DFT results

At the LDA level, Hf$_2$SiGeTe$_8$ (Cm, #8) (remark: doubtful: it includes the strain energy of another functional's geometry) shows a HfGeTe$_4$–HfSiTe$_4$ mixing energy (Cmc21 endmembers as reference) of 0.596 meV atom⁻¹.